Calculated properties

We ran PBEsol on platinum solute at the Σ9 (114)[1-10] coincidence-site-lattice symmetric tilt boundary in bcc molybdenum (0.84 nm² per solute atom) (remark: only its sign in r2SCAN was checked against measurements) and found that its Rice-Wang change in the work of separation per solute atom (negative if embrittling) (solute at its most stable site on either fracture surface) is -0.33 eV.
When Ag at the fcc Cu Σ27(115)[1-10] symmetric tilt grain boundary (1.00 nm² per solute atom) is calculated with PBEsol (remark: only its sign in r2SCAN was checked against measurements), the Rice-Wang change in the work of separation per solute atom (negative if embrittling) (solute at its most stable site on either fracture surface) is -0.26 eV.